Calculated properties

## Ra4Ta4O11 (P4/mmm)
DFT-r2SCAN results
net moment: 0.0 μB per atom